Task: estimate the PBE+D3(BJ) result for ordered In0.25Ga0.75Se0.75S0.25 [P3m1] (+4.5% uniaxial strain along [1-100]).
Answer: average Poisson strain -1.124 %